First-principles data

[r2SCAN meta-GGA] TlFeGaF6 [P42nm]: magnetic moment = 0.44 μB/atom
[r2SCAN meta-GGA] VZr2HfN4 [Pmm2, no. 25]: magnetic moment = 0.27 μB/atom
[DFT (PBE)] Ni2Ir3Cu [P3m1, no. 156]: magnetic moment = 0.26 μB/atom
[DFT (PBE)] AlNiPtCo [Pmmm, no. 47]: magnetic moment = 0.43 μB/atom
[DFT (PBEsol)] NiPdPtFe [Pmmm, no. 47], biaxial ε∥ = -3.6%, (001) plane: magnetic moment = 1.18 μB/atom
[DFT (PBEsol)] GaMn2Si [Pmn2_1, no. 31], ferromagnetic configuration: magnetic moment = 1.16 μB/atom
[r2SCAN meta-GGA] Ni2CoMn [Pmmm, no. 47], biaxial ε∥ = -0.8%, (001) plane (remark: not the ground state): magnetic moment = 1.68 μB/atom
[DFT (PBEsol)] CaNiCl5 [C2/c]: magnetic moment = 0.03 μB/atom
[LDA+U] FeSbO4 [F222, no. 22], (100)-plane biaxial strain: +2.4%, cell clamped out of plane: magnetic moment = 0.00 μB/atom
[DFT (PBE)] L12 Ni3Fe [Pm-3m]: magnetic moment = 1.22 μB/atom [expt.: saturation moment per atom 1.2 μB (Cu3Au type, ordered, approximate)]
[r2SCAN meta-GGA] IrCo3 [Pmm2, no. 25]: magnetic moment = 1.45 μB/atom
[DFT-LDA] Fe2O3 [R-3c, no. 167]: magnetic moment = 0.40 μB/atom [expt.: saturation moment per atom 0.002 μB (α (hematite), in a saturating field, along perpendicular to [111], weak ferromagnetic moment of canted antiferromagnet)]
[DFT (PBE)] CoSe [P63/mmc], on the lattice of CrSe: magnetic moment = 0.74 μB/atom
[DFT (PBE)] Pd2MnSb [P4/mmm, no. 123], ferromagnetic configuration: magnetic moment = 1.04 μB/atom [expt.: Pd2MnSb (phase not stated): saturation moment per atom 1.1 μB]
[r2SCAN meta-GGA] CrTi6C4Nb [P-6m2, no. 187]: magnetic moment = 0.19 μB/atom
[r2SCAN meta-GGA] AlMn3C [Pm-3m, no. 221], under an applied pressure of 5 GPa: magnetic moment = 1.78 μB/atom [expt.: AlMn3C (cubic perovskite, Pm-3m) at ambient pressure: saturation moment per atom 0.75 μB]